First-principles data

wurtzite GaN with Ti on 18.8% of the cation sites and compensating vacancies on 6.25% of the cation sites, stress-free, one quasi-random Ga36Ti9N48 cell, lowest unconstrained path found for polarization reversal in 48 formula units by DFT (LDA) (remark: not checked against measurements) -> barrier height for polarization switching 95.3 meV per formula unit
gas-phase dissociative electron attachment e⁻ + HfCl(NMe2) → HfCl + NMe2⁻ by ωB97M-V//ωB97X-D3(BJ) (remark: not checked against measurements; the spin-orbit correction may lower a closed shell slightly too much) -> thermochemical threshold at 0 K 3.57 eV
decomposition of surface-bound BHBr to surface-bound BH and bromine adatom on Mo(321) by harmonic transition-state theory on optB88-vdW//rev-vdW-DF2 (remark: the same calculation in rev-vdW-DF2 missed its lab check on barriers) -> log10 of the rate constant of the forward reaction in s⁻¹ at 200 °C 11.4, log10 of the rate constant of the forward reaction in s⁻¹ at 300 °C 11.6, log10 of the rate constant of the forward reaction in s⁻¹ at 400 °C 11.8, log10 of the reverse rate constant in s⁻¹ at 300 °C, per site at unit coverages -3.0
abstraction HfF4(g) + SiH3(g) → HfF3(g) + SiH3F(g) by ωB97X-D3(BJ) -> d(Hf-F) for the reacting bond of reactant 1 1.90 Å, Mayer bond index for the Hf-F bond that reacts in the first reactant 0.98, Hirshfeld charge of Hf in the first reactant 1.07 e
unsupported (011) nanosheet comprising 6 cationic layers of orthorhombic Pca21-Hf0.5Zr0.5O2, polar direction c, Hf/Zr/Hf/Zr plane sequence, per 37 Å² cell the positive face gains 1 F⁻ and the negative face has as many O replaced with F by r2SCAN+rVV10 (remark: not checked against measurements) -> CN_eff (cation layer 1 from the polarization's positive face) 5.5, CN_eff (cation layer 2 from the polarization's positive face) 6.5, CN_eff (cation layer 3 from the polarization's positive face) 6.8, CN_eff (cation layer 4 from the polarization's positive face) 6.6, CN_eff (cation layer 5 from the polarization's positive face) 6.8, CN_eff (cation layer 6 from the polarization's positive face) 5.2
rutile TiO2, (101) film at +2% biaxial strain, space group P1, the ideal rutile cell's axes by r2SCAN+rVV10 (remark: not checked against measurements; its symmetry isn't settled) -> a-axis lattice constant 4.638 Å, b-axis lattice constant 4.676 Å, c-axis length 2.940 Å, formula-unit volume 31.86 Å³, largest deviation of α, β or γ from 90° 1.6 deg
amorphous InGaZnO4 generated with a cooling rate of 270 K/ps, Ga atom (bonded to 4 O; 3.41 Å from the defect) at an O vacancy holding one H (charge +1; as H on metal; the missing O was bonded to 1 In, 1 Ga and 1 Zn; nearest metals Ga at 2.0 Å, In at 2.1 Å, Zn at 2.7 Å, In at 3.1 Å and Ga at 3.4 Å) by DFT-r2SCAN (remark: not checked against measurements; a learned potential made the glass; without the cell's charged background, about 0.2 eV higher per unit of positive charge; with the core hole its sign may differ) -> initial-state gallium 1s core-electron binding energy minus its mean value in the film without defects -0.07 eV, initial-state chemical shift of the Ga 1s XPS binding energy from the same atom's defect-free value 0.07 eV
hydroxylated (-111) surface of monoclinic HfO2 with 2.3 terminal and 2.3 bridging OH groups per nm², surface Hf atom (bonded to 6 O, and to O of the adsorbate; 1.6 Å below the adsorbate-free surface's top heavy atom; one of 2 alike) beside intact adsorbed SiPh(OMe)3, coverage = 0.76/nm2 by HSE06 ΔSCF on r2SCAN+rVV10 geometries (remark: its lab check passed, but had no case like this; its calibration, in a metal, may not carry over; less sure for a transition metal in a compound) -> Hf 4f7/2 core-level binding energy (CLBE, from the surface's pre-adsorption vacuum level, aligned to one measured peak) 21.48 eV
H–Si(100)(2×1) with one Si–H bond per dimer atom, band of the Si-H stretch of SiH bonded to three Si (4 modes per cell) at the reacting site after the step Si-H* + MoCl5 → Si-MoCl4* + HCl, cell covering 1.2 square nanometres by rev-vdW-DF2 (remark: not checked against measurements; the product may have lower forms) -> integrated IR absorption intensity per cell, polarised along the surface normal 14 km/mol
interstitial C at the asymmetric 52.2° grain boundary (3 -4 0)/(2 -11 10) (Σ75) in fcc Ir, site ranked 1 of 160 from the most stable by a learned potential, 0.9 solute atoms per nm² by DFT-r2SCAN (remark: not checked against measurements) -> solute segregation energy with respect to the most stable solute site in bulk Ir (negative for attraction) -1.83 eV
amorphous SiO2 film surface with an areal OH density of 4.1/nm², reaction [C5H9O2]* + HfCp(NMe2)3 → NMe2* + [C5H9O2]Hf(C5H5)(NMe2)2 (HfCp(NMe2)3 = (cyclopentadienyl)tris(dimethylamido)hafnium) at a full inhibitor layer of pivalic acid (bound by tBuCOOH + OH* → C5H9O2* + H2O; 2.8 per nm²), at a gas pressure of 10 Pa, in a 1.45 nm² simulation cell by transition-state theory on r2SCAN+rVV10 (remark: not checked against measurements; a spectator ligand has slipped on or left its metal; one patch of a glass that a learned potential made; the slab has a lower form; with estimated vibrations) -> log10 of the net turnover frequency in s⁻¹ at 150 °C, neglecting competing reactions -25.7, log10 of the net turnover frequency in s⁻¹ at 250 °C, neglecting competing reactions -22.0, log10 of the net turnover frequency in s⁻¹ at 350 °C, neglecting competing reactions -19.4
the reaction CH2C(O)CHC(C)O* → CH2C(CH)O* + CCO* on Ru(10-11) by RPBE//rev-vdW-DF2 -> forward activation barrier from the adsorbed reactant 0.83 eV
gas-phase reaction SeCl(OtBu) → SeCl + OtBu by a collision-limit estimate on CCSD(T)//PBE0-D3(BJ) (remark: not checked against measurements) -> common logarithm of an upper bound on the high-pressure-limit rate constant in s⁻¹ at 200 °C -8.1, common logarithm of an upper bound on the high-pressure-limit rate constant in s⁻¹ at 300 °C -3.4, common logarithm of an upper bound on the high-pressure-limit rate constant in s⁻¹ at 400 °C -0.2
(0001)-oriented 4H-SiC whose topmost Si atoms each carry one OH, reaction O-H* + RuO4 → O-RuO3(OH)*, cell footprint 0.98 nm² by HSE06-D3(BJ)//r2SCAN+rVV10 (remark: not checked against measurements; on the hexagonally stacked one of this polytype's two terraces; the path was followed in a higher electronic state) -> ΔE, separated reactants → adsorbed products 1.06 eV
intermetallic TiAl (No. 123), freestanding 0.42-nm-thick (110)-oriented thin film, 3-atomic-layer film, symmetric Al termination, indexed in the four-atom cell setting by DFT-r2SCAN (remark: this method missed its lab check on elements' work functions) -> work function 4.42 eV
SiMe3(NHSiMe3) adsorbed on a free monolayer of h-BN, molecular adsorption, coverage 0.74 nm⁻² by RPBE-D3//r2SCAN+rVV10 (remark: not checked against measurements) -> adsorption energy, negative when adsorption is favourable -0.51 eV
Ti(CH3CH(CH3)O)2 adsorbed on a (110)-oriented, aluminum-terminated Al3Ti substrate by RPBE//rev-vdW-DF2 (remark: the same calculation in rev-vdW-DF2 missed its lab check) -> formation energy referenced to solid Ti and gas-phase CH4, H2O and H2 2.80 eV
dissociative electron attachment to gas-phase SnCl(OH)2 yielding Cl⁻ and Sn(OH)2 by PBE0-D3(BJ)//ωB97X-D3(BJ) (remark: not checked against measurements) -> thermochemical threshold at 0 K -1.60 eV
tantalum nitride (Ta2N) (No. 164), hydrogen atoms randomly occupying nitrogen lattice sites, concentration 36% on the nitrogen sublattice, 12.1 per 100 sites overall by LDA on PBEsol geometries (remark: a cell changed shape, which a film might not allow) -> g(EF), electronic density of states per atom at the Fermi level 0.41 states/(eV atom)
adsorbed cobalt cluster of 2 atoms on single-layer MoSe2, lowest-energy structure found, unreacted with the surface by DFT-PBEsol (remark: the same calculation in r2SCAN+rVV10 missed its lab check; an atom lies within the surface; rests on an intact structure that is metastable against reacting with the surface; the flat form isn't level) -> Eb/n relative to isolated adatoms (positive = attractive) 0.33 eV, detachment energy of one atom to an isolated adatom 0.66 eV, energy per metal atom referenced to the bulk phase of the metal 2.55 eV, Eb/n relative to isolated gas-phase atoms (positive = bound) 3.27 eV
bare Cu(111) surface, reaction MoCl5 → MoCl4* + Cl* at a full inhibitor layer of 3-hexyne (bound by hexyne → C6H9* + ½ H2; 2.7 per nm²), cell footprint 1.48 nm² by optB88-vdW//r2SCAN+rVV10 (remark: not checked against measurements; the inhibitors move aside, over an unknown barrier) -> ΔE, separated reactants → adsorbed products -2.09 eV
amorphous In-Ga-Zn oxide (In:Ga:Zn = 1:1:4), Zn atom (bonded to 4 O; 3.63 Å from the defect) at interstitial H (charge -1; as a hydroxyl; nearest metals Zn at 2.5 Å, Zn at 2.5 Å, Zn at 2.5 Å, Zn at 2.6 Å and Zn at 3.1 Å) by DFT-r2SCAN (remark: not checked against measurements; a learned potential made the glass; metals trap two of the electrons, and in HSE06 such forms are almost never as stable as charge +1; without the cell's charged background, about 0.2 eV higher per unit of positive charge; with the core hole its sign may differ) -> initial-state zinc 1s core-electron binding energy minus its mean value in the film without defects -0.07 eV, initial-state chemical shift of the Zn 1s XPS binding energy from the same atom's defect-free value 0.12 eV
an interstitial O2 molecule in amorphous In-Ga-Zn oxide (In:Ga:Zn = 1:2:1), at a site beside a void where it rests at charge 0 as a triplet O2 molecule, with O bonded to no metal, and O bonded to no metal, Fermi level at the conduction band minimum, against O2 gas by HISS (remark: a learned potential made the glass; not checked against measurements, and a related check on crystals missed; without dispersion; one site in one model) -> E^f (q = 0) 0.97 eV, E^f (q = -1) -0.22 eV, E^f (q = -2) -0.98 eV
the aqueous cleavage of the Si-Cl bond of SiCl3-Cl by OH⁻, 3 further explicit waters, etchant at 1 mol/L, associative path by LC-ωPBE-D3(BJ)/SMD//B3LYP-D4 (remark: this method missed its lab check; the change with temperature is unreliable) -> log10 of the reaction rate per bond in 1/s from the Eyring equation at 80 °C with 1 M etchant 3.1